compound	case	method	remark	reaction energy (each species adsorbed separately) [eV]
breakup of surface-bound CH3OH into adsorbed CH3 and OH fragments on the (211) face of rhodium already carrying 2.8 CH2CHCH2 per square nanometer	1.07 nm² cell	RPBE//rev-vdW-DF2	not checked against measurements	0.07